Within PET-OMAD-S (machine-learned potential), ZnGa₂SnN₄ (Pmm2, No. 25) is found to have a wavenumber of the lowest-lying optical phonon at the Brillouin zone centre (negative if imaginary) of 111.6 cm⁻¹. Within PET-OMat-S (machine-learned potential), Ca₄TiN₄ (P1̄, No. 2) is found to have a wavenumber of the lowest-lying optical phonon at the Brillouin zone centre (negative if imaginary) of 86.78 cm⁻¹. Within Stillinger-Weber (force field), Cd₃Se₂Te (Imm2, No. 44) is found to have a wavenumber of the lowest-lying optical phonon at the Brillouin zone centre (negative if imaginary) of 74.41 cm⁻¹. ordered Hg₀.₅Zn₀.₅Te (I4̄2d, No. 122) (at 4.5 GPa) was studied in Stillinger-Weber (force field), where its wavenumber of the lowest-lying optical phonon at the Brillouin zone centre (negative if imaginary) equals 58.37 cm⁻¹.